Calculated properties

DFT (r2SCAN) run on Sr₂RhCu₃Ge₄ [P4̄m2] finished: mean Bader charge (Sr) = 1.38 e, mean Bader charge (Rh) = -0.69 e, mean Bader charge (Cu) = -0.23 e, mean Bader charge (Ge) = -0.34 e